{"compound": "bare ruthenium(0001)", "system": "reaction [C5H9O2]* + Ru(tmm)(CO)3 → [C5H9O2]Ru(tmm)(CO)2* + CO (Ru(tmm)(CO)3 = tricarbonyl(trimethylenemethane)ruthenium) at a full inhibitor layer of pivalic acid (bound by tBuCOOH → C5H9O2* + ½ H2; 3.8 per nm²), less one molecule per cell,, 1.57 nm² supercell", "method": "rev-vdW-DF2//r2SCAN+rVV10", "remark": "not checked against measurements; the separated products may be too high", "overall reaction energy, separated reactants to separated products [eV]": 1.12}